When an isolated sheet of PbSnSe3 (+2.4% uniaxial strain in its plane, at right angles to a shortest lattice vector) is calculated with LDA (VWN), the density of states within about 0.2 eV of the Fermi energy is 0.381 states/eV per atom. We ran r2SCAN on orthorhombic TaWN2 in Pmm2, No. 25 and found that its density of states within about 0.2 eV of the Fermi energy is 0.384 states/eV per atom and its mean Fermi velocity ⟨v_F⟩ is 5.146 10⁵ m/s. We ran PBE+SOC on rhombohedral HfTaC2 in R-3m, No. 166 and found that its density of states within about 0.2 eV of the Fermi energy is 0.293 states/eV per atom and its mean Fermi velocity ⟨v_F⟩ is 7.105 10⁵ m/s. When trigonal CoNi2Si6 in P-3m1, No. 164 is calculated with RPBE, the density of states within about 0.2 eV of the Fermi energy is 0.176 states/eV per atom. We ran PBEsol on orthorhombic NbTiSi2 in Cmmm, No. 65 (remark: doubtful) and found that its density of states within about 0.2 eV of the Fermi energy is 0.519 states/eV per atom. We ran PBE on ZrMoN2 in P-6m2 (-1% uniaxial strain along [1-100]) and found that its density of states within about 0.2 eV of the Fermi energy is 0.479 states/eV per atom, its mean Fermi velocity ⟨v_F⟩ is 2.547 10⁵ m/s, its strain energy is 1.055 meV per atom and its uniaxial normal stress (compression negative) is -3.369 GPa. When orthorhombic YHf2Nb in Pmm2, No. 25 is calculated with optB88-vdW, the density of states within about 0.2 eV of the Fermi energy is 1.047 states/eV per atom and the mean Fermi velocity ⟨v_F⟩ is 2.634 10⁵ m/s. When tetragonal WSi2 in I4/mmm is calculated with LDA+SOC, the density of states within about 0.2 eV of the Fermi energy is 0.088 states/eV per atom.